{"formula": "Mg1 O6 Zn5", "sg": "P3m1, No. 156", "case": "neutral O vacancy (site 1 of 6), 36-atom cell, chemical potentials of the pure elements", "xc": "DFT-PBE", "defect formation energy [eV]": 3.7}
{"formula": "barium hafnium sulfide (BaHfS3)", "sg": "P3m1, No. 156", "case": "(11-20) facet, thickness t = 6.7 Å", "xc": "DFT-PBEsol", "EA [eV]": 3.4}
{"formula": "C3 Nb1 Ta2", "sg": "P-3m1, No. 164", "case": "neutral C vacancy (next to 3 Nb and 3 Ta), 24-atom cell, chemical potentials of the pure elements", "xc": "DFT-PBE", "remark": "doubtful: it includes the strain energy of another functional's geometry", "defect formation energy [eV]": 0.6}
{"formula": "Al1 N6 Sc2 Y3", "sg": "P3m1, No. 156", "case": "neutral Sc vacancy (site 2 of 2), 36-atom cell, chemical potentials of the pure elements", "xc": "DFT-PBE", "defect formation energy [eV]": 9.3}
{"formula": "BiIn2SbTe6", "case": "sheet", "xc": "PW91", "remark": "doubtful", "EA [eV]": 5.1}
{"formula": "Al1 B1 Bi1 Pd6", "sg": "P-6, No. 174", "case": "neutral Pd vacancy (10-fold site), periodic cell with 27 atoms", "xc": "DFT-r2SCAN", "largest host-atom relaxation distance [angstrom]": 0.307}
{"formula": "(1 1 0)-oriented ordered Sc0.5In0.5N surface", "sg": "P4/mmm, No. 123", "case": "thickness t = 4.6 Å", "xc": "DFT-PBEsol", "EA [eV]": 3.8}
{"formula": "perovskite potassium zinc fluoride", "sg": "Pm-3m, No. 221", "case": "Zn-site Ga, 25% Ga substitution", "xc": "PBEsol0", "remark": "doubtful: the moment doesn't fit the electron count, so bands are partly filled on this k-mesh", "theoretical widest DOS gap near the Fermi level E_F [eV]": 4.232, "theoretical energy gap between occupied and unoccupied states [eV]": 0.000, "net spin magnetic moment per cell [μB]": 0.750, "max. atomic spin moment m_s [μB]": 0.373}
{"formula": "Cd5 S3 Se3 Zn1", "sg": "P3m1, No. 156", "case": "neutral Se vacancy (site 2 of 3), periodic cell with 48 atoms", "xc": "DFT-r2SCAN", "theoretical widest DOS gap near the Fermi level E_F [eV]": 1.276, "theoretical energy gap between occupied and unoccupied states [eV]": 1.276}
{"formula": "Zr2CSn MAX phase", "sg": "P63/mmc", "case": "(11-20) surface, 8.4 Å film", "xc": "DFT (LDA)", "mean density of states in a window of roughly ±0.2 eV centred on E_F [states/eV per atom]": 0.502}
{"formula": "ordered GaAs0.6Sb0.4", "sg": "Cm, No. 8", "case": "neutral As vacancy (site 2 of 3), 30-atom cell, chemical potentials of the pure elements", "xc": "DFT-PBEsol", "remark": "doubtful", "defect formation energy [eV]": 2.8}
{"formula": "TiCrCo4", "sg": "F-43m", "case": "Zr substituting for Ti, 1 in 4", "xc": "DFT-PBE", "ΔE_sub [eV]": -0.2}
{"formula": "Mo1 S6 Ta1 W1", "sg": "Cm, No. 8", "case": "ultrathin sheet, 2-layer-thick film", "xc": "r2SCAN+rVV10", "energy of cleavage [J m-2]": 0.4}
{"formula": "diamond-cubic Ge", "sg": "Fd-3m", "measured": "bulk modulus = 75 GPa (diamond, 300 K)", "xc": "GFN1-xTB (tight binding)", "bulk modulus [GPa]": 69}
{"formula": "C16 Zr2Rh", "measured": "a = 6.494, c = 5.606 Å (CuAl2 type)", "xc": "DFT-r2SCAN", "a-axis lattice constant [angstrom]": 6.493, "length of lattice vector c [angstrom]": 5.657, "mass density [g/cc]": 7.947, "average nearest-neighbor distance [angstrom]": 2.802, "min. internuclear distance [angstrom]": 2.802}
{"formula": "Hf3 S3 Se2 Te1", "case": "ultrathin sheet", "xc": "revTPSS", "remark": "doubtful: it includes the strain energy of another functional's geometry", "mixing enthalpy ΔH_mix with respect to HfSTe and HfSSe in the same 2D structure [meV per atom]": 2.657}
{"formula": "Ga1 O3 Ti1", "sg": "R3c, No. 161", "xc": "DFT-PBE", "average volume per atom [Å^3/atom]": 11}
{"formula": "C6 Li1", "sg": "P6/mmm, No. 191", "xc": "optB88-vdW", "mean density of states in a window of roughly ±0.2 eV centred on E_F [states/eV per atom]": 0.156}
{"formula": "Pt3TeSe5", "case": "sheet", "xc": "DFT-PBEsol", "remark": "doubtful", "ionization potential (IP) [eV]": 5.4}
{"formula": "(11-20)-oriented C1 N1 Na1 O1 surface", "sg": "R3m, No. 160", "case": "thickness t = 5.2 Å", "xc": "HSE06@PBE", "theoretical E_g [eV]": 5.7}
{"formula": "S1 Se1 W1", "sg": "P-3m1, No. 164", "case": "neutral W vacancy, periodic cell with 24 atoms", "xc": "DFT-PBE", "remark": "doubtful", "net spin magnetic moment per cell [μB]": 0.000}
{"formula": "(0 1 0)-oriented Pt1 Si1 Zr1 surface", "sg": "Pnma, No. 62", "case": "thickness t = 5.9 Å", "xc": "PET-OMat-S (machine-learned potential)", "surface energy σ [J m-2]": 2.1}
{"formula": "In2PSb", "sg": "P3m1", "case": "neutral In vacancy (next to 1 P and 3 Sb), 36-atom cell, from the pure elements", "xc": "PET-OMAD-S (machine-learned potential)", "defect formation energy [eV]": 1.7}
{"formula": "TiMo3C2N2", "sg": "P-3m1", "case": "(11-20) surface, 4.3 Å film", "xc": "DFT-r2SCAN", "surface energy σ [J m-2]": 3.1}
{"formula": "ordered SnSe1.75S0.25", "sg": "R3m, No. 160", "xc": "GLLB-SC", "remark": "doubtful", "m_h* (harmonic average over directions) [mₑ]": 0.740}
{"formula": "In1 O4 Sc1 Zn1", "sg": "R3m, No. 160", "case": "neutral native O interstitial, 28-atom supercell at +3% (0001) epitaxial strain", "xc": "DFT-PBEsol", "largest host-atom relaxation distance [angstrom]": 0.807}
{"formula": "(1 1 0)-oriented ordered Sc0.75In0.25N surface", "sg": "P4/mmm, No. 123", "case": "thickness t = 4.6 Å", "xc": "DFT-PBE", "average nearest-neighbor distance [angstrom]": 2.158, "geometric slab thickness excluding atomic radii [angstrom]": 2.414, "min. internuclear distance [angstrom]": 2.114}
{"formula": "Co2 Mo2 Ni1 Si4", "sg": "P3m1, No. 156", "xc": "DFT-PBEsol", "lowest zone-center optical phonon frequency (negative if imaginary) [cm^-1]": 80.67}
{"formula": "Bi3SbSe2Te4", "sg": "Cm", "xc": "r2SCAN+D3(BJ)", "a-axis lattice constant [angstrom]": 7.420, "unit-cell edge length b [angstrom]": 4.287, "length of lattice vector c [angstrom]": 20.43}
{"formula": "ZrSnS4", "sg": "P2/m", "case": "sheet, 2 layers", "xc": "rev-vdW-DF2", "EA [eV]": 6.6}
{"formula": "Hf1 N2 Nb1", "sg": "P-3m1, No. 164", "xc": "revTPSS", "mean density of states in a window of roughly ±0.4 eV centred on E_F [states/eV per atom]": 0.261}
{"formula": "Hf3ZrS8", "sg": "P-3m1", "case": "sheet, 2 layers", "xc": "PBE0@PBE", "ionization potential (IP) [eV]": 7.2}